Task: estimate the r2SCAN+rVV10 result for rhombohedral GaBiTe₂ (R3̄m).
Answer: shear modulus of elasticity 31.7 GPa, E 74.8 GPa, Poisson's ratio 0.18, ρ_calc 7.32 g/cm^3, bulk modulus 38.9 GPa and universal elastic anisotropy index 1.8

Q: What does r2SCAN+rVV10 give for triclinic Au₂PtF₈ (P1̄)?
A: The V/N is 14 A^3/atom.

Task: estimate the DFT (r2SCAN) result for monoclinic CuPdFe (C2/m).
Answer: worst-axis ρ_0λ 13.2 ×10⁻¹⁶ Ω m² and spin polarization P of the electric current 59 %

Task: estimate the r2SCAN+U result for CuCr4O12 (C2).
Answer: spin polarization P of the electric current 100 %

Q: What does DFT (r2SCAN) give for monoclinic NpPO₄ (P2₁/c)?
A: The conduction-band density-of-states effective mass is 34 m_0, the N_C (300 K) is 4.9e+21 per cm³, the spacing of the two lowest conduction bands in the spin channel of the CBM is 0.00 eV, the hole effective mass m_h* is 41 m_0, the DOS effective mass m*_DOS (holes) is 28 m_0 and the VB effective density of states at 300 K is 3.6e+21 per cm³.

Task: estimate the DFT (r2SCAN) result for Ni2IrCu (Pmm2).
Answer: Ir-projected spin moment magnitude from a calculation with spin-orbit coupling 0.39 μB and total spin moment M_spin with spin–orbit coupling (SOC) 1.37 μB per formula unit

Q: What does DFT (r2SCAN) give for orthorhombic Mo₅Ta (Cmmm)?
A: The interband part of Im ε(ω) at a photon energy of 0.5 eV is 40, the interband part of Im ε(ω) at a photon energy of 0.75 eV is 22, the interband part of Im ε(ω) at a photon energy of 1 eV is 27, the interband part of Im ε(ω) at a photon energy of 1.25 eV is 33, the interband part of Im ε(ω) at a photon energy of 1.5 eV is 33 and the interband part of Im ε(ω) at a photon energy of 2 eV is 27.

Task: estimate the DFT (r2SCAN) result for hexagonal Al₂Pd₄TiHf (P6̄m2).
Answer: V/N 16 A^3/atom

Q: What does r2SCAN+U give for AgCoScF6 (P-31c)?
A: The V/N is 14 A^3/atom.

Q: What does DFT (r2SCAN) give for Sr3In2N4 (C2/c)?
A: The shortest In–N bond length is 2.17 angstrom and the shortest Sr–N bond length is 2.57 angstrom.

Task: estimate the r2SCAN+rVV10 shifted to the HSE06 gap result for Cs3CeY2Se6 (C2/m).
Answer: RI (λ = 589 nm, ⊥ ab plane) 2.09, RI at 589 nm (along b) 2.15 and refractive index at 589 nm for light polarized along a 2.15

Task: estimate the r2SCAN+rVV10 result for (Br3)(AsF6) (P-1).
Answer: E(VB) − E(VB−1) 0.02 eV